First-principles data

DFT (PBEsol) run on tetragonal Mg2HgZnS4 (#121) finished: elastic constant C33 = 75.96 GPa, elastic constant C44 = 28.84 GPa, highest zone-centre vibration of the computed cell = 347.7 cm⁻¹, Poisson's ratio (Hill average) = 0.354, longitudinal speed of sound in a polycrystal = 4.685 km/s, transverse speed of sound in a polycrystal = 2.230 km/s
DFT (PBEsol) run on tetragonal CaLa4N4 (#87) finished: elastic constant C33 = 171.6 GPa, elastic constant C44 = 50.09 GPa, Poisson's ratio (Hill average) = 0.238, longitudinal speed of sound in a polycrystal = 4.810 km/s, transverse speed of sound in a polycrystal = 2.822 km/s, elastic Debye temperature = 344.9 K